Calculated properties

Formula	Case	Theory	Remark	Energy of Ti segregation from the film's central layers (negative if exothermic) [eV per Ti]
unsupported (-111) nanosheet comprising 6 cationic layers of m-Hf0.5Zr0.5O2 (P21/c)	Hf and Zr in alternate planes, with 2 H2O taken up on each face, doped with 1 Ti for Hf per 44 Å² cell, dopants in the outermost cation layer at the face with the higher vacuum level before doping	r2SCAN+rVV10	this method missed its lab check	-0.181
unsupported (-111) nanosheet comprising 6 cationic layers of m-ZrO2 (P21/c)	with 2 H2O taken up on each face, doped with 1 Ti for Zr per 44 Å² cell, dopants in the outermost cation layer	LDA on r2SCAN+rVV10 geometries	the same calculation in r2SCAN+rVV10 missed its lab check	-0.223